formula  space group  system  method  remark  result
F adatom on H-terminated Ge(110), each top Ge atom bearing one H  -  0.74 adsorbates per nm²  r²SCAN+rVV10  at best metastable, as a reacted form is lower in r2SCAN+rVV10; a bond of the surface opens  net Bader charge on the adsorbate -0.73 e; vacuum level shift on adsorption 0.47 eV; magnitude of the adsorbate's Hirshfeld spin moment 0.02 μB
Mo substituted at the W position in non-crystalline WSi2  -  mean of the per-site values  RPBE on r²SCAN geometries  not checked against measurements; a learned potential made the glass  substitution energy (against bulk Mo and bulk W) -0.45 eV
the reaction Ti(C2H5)I3* → Ti(C2H4)I3* + H* on Al-terminated γ-TiAl(110)  -  -  harmonic transition-state theory on optB88-vdW//rev-vdW-DF2  the same calculation in rev-vdW-DF2 missed its lab check on barriers; further bonds break past the saddle  log10 of the forward rate constant in s⁻¹ (200 °C) 4.2; log10 of the forward rate constant in s⁻¹ (300 °C) 5.7; log10 of the forward rate constant in s⁻¹ (400 °C) 6.8; log10 of the backward rate constant in s⁻¹ (300 °C, per site at unit coverages) 5.5
a free-standing (0001) film of 10 cation layers cut from wurtzite (P63mc) GaN  -  2×2 cell, with 3 × (F⁻ added on the positive face and H⁺ added on the negative face) per 35 Å² cell  r²SCAN on r²SCAN+rVV10 geometries  not checked against measurements  surface energy (mean of both faces, relative to the crystal and free HF at 0 K) 0.1 J/m²; energy relative to the bulk wurtzite (P63mc) phase and free HF at 0 K 11.8 meV per cation; energy change from the bare film (per pair of charges put on the faces, taking up HF, negative if favorable) -4.750 eV
Si(100)-(2×1) slab with one NH2 at the same end of every dimer in a row and one H at the opposite end  -  Cl atom (bonded to Si of the surface) of reacted Cl2 (split into Cl (on Si) and Cl (with no bond to the surface)), adsorbate coverage of 0.85 per nm²  HSE06 ΔSCF on r²SCAN+rVV10 geometries  other products may be lower  core-level Cl 2p3/2 binding energy (from the vacuum level of the adsorbate-free surface, calibrated to one measured line) 203.37 eV
diamond (carbon)  -  substitutional Sb atom (Sb_C), net magnetization 0 μB (q = +1), 1 μB (q = 0)  r²SCAN  one charge would lose its carrier to a band; depends on the cell's size; this method missed its lab check  transition level above valence band (+1/0) 4.36 eV; transition level below conduction band (+1/0) 0.00 eV
rutile titania  P42/mnm, tetragonal  Ag atom occupying a Ti lattice site (Ag_Ti), net magnetization 1 μB (q = -2), 0 μB (q = -3)  DD-r²SCAN  depends on the cell's size; the host also self-traps holes; such barriers missed their lab check, and real ones can be far lower  Marcus capture barrier (hole capture at charge -3) 0.39 eV
cubic NiAl (nickel monoaluminide)  Pm-3m, cubic  Ir atom occupying an Al lattice site (Ir_Al)  RPBE + defect scattering theory  not checked against measurements  residual resistivity in the dilute limit 10.0 μΩ cm per at.%